DFT results

Calculations on InGa₂AlAs₄ (Pm) (+0.8% [010] uniaxial strain) with PET-MAD-S 1.6 (machine-learned potential) yield a volume per atom of 24.3 Å³/atom.